{"compound": "LuTlO2", "space_group": "R-3m", "method": "r2SCAN", "largest principal effective mass of holes [mₑ]": 2.25, "vertical energy spacing from the valence band edge to the next band below [eV]": 0.63, "minimum CB to CB+1 separation ΔE_min around the CBM [eV]": 3.42, "minimum energy spacing between the highest and second-highest valence bands near the band edge [eV]": 0.53}
{"compound": "IrCaGe3", "space_group": "I4mm", "method": "r2SCAN", "theoretical density [g/cm^3]": 7.67, "E_hull (compound itself excluded from the hull) [meV per atom]": 1, "cohesive energy per atom [eV per atom]": 4.70, "density of states at the Fermi energy [per eV per atom]": 0.32}
{"compound": "Li2HfF6", "space_group": "P-31m", "system": "temperature: 300", "method": "r2SCAN", "max. principal κ_L (300 K, BTE, r2SCAN) [W/m-K]": 3.76, "mean κ_lat at 300 K with no phonon–isotope scattering (r2SCAN phonon BTE) [W/m-K]": 3.27, "4ph scattering rate Γ_4ph normalised by the total rate for heat-carrying modes at 300 K (BTE with r2SCAN force constants) [%]": 10, "Λ_50 at 300 K (phonon BTE, r2SCAN) [nm]": 9.1}
{"compound": "CoRaNaH6", "space_group": "F-43m", "method": "r2SCAN", "electronic contribution to the dielectric constant": 3.45, "min ω_opt(Γ) [cm-1]": 96, "frequency of the highest optical mode at the Γ point (LO–TO splitting included) [cm-1]": 1788}
{"compound": "YSeO3F", "space_group": "P2_1/m", "method": "HSE06", "net spin moment [Bohr magnetons per atom]": 0.0}
{"compound": "RuBa2NaH5", "space_group": "I4mm", "method": "r2SCAN", "V/N [A^3/atom]": 15}
{"compound": "Sn2ZrO6", "space_group": "Pnnm", "system": "temperature: 300, grain: 20", "method": "r2SCAN", "max. principal κ_L (300 K, BTE, r2SCAN) [W/m-K]": 36.86, "mean κ_lat at 300 K with no phonon–isotope scattering (r2SCAN phonon BTE) [W/m-K]": 27.36, "4ph scattering rate Γ_4ph normalised by the total rate for heat-carrying modes at 300 K (BTE with r2SCAN force constants) [%]": 4, "Λ_50 at 300 K (phonon BTE, r2SCAN) [nm]": 65.1}
{"compound": "RhPo2", "space_group": "Pa-3", "method": "r2SCAN", "theoretical density [g/cm^3]": 11.25, "E_hull (compound itself excluded from the hull) [meV per atom]": 36, "cohesive energy per atom [eV per atom]": 3.50, "density of states at the Fermi energy [per eV per atom]": 0.65}
{"compound": "EuS2", "space_group": "P21/c", "method": "r2SCAN", "V/N [A^3/atom]": 22}
{"compound": "WNa3O3N", "space_group": "Pmn2_1", "method": "r2SCAN", "V/N [A^3/atom]": 16}
{"compound": "NiSiSe", "space_group": "Pca2_1", "method": "HSE06", "calculated min. direct gap [eV]": 0.85}
{"compound": "NbTi2O2N3", "space_group": "Cmc2_1", "method": "r2SCAN", "net spin moment [Bohr magnetons per atom]": 0.0}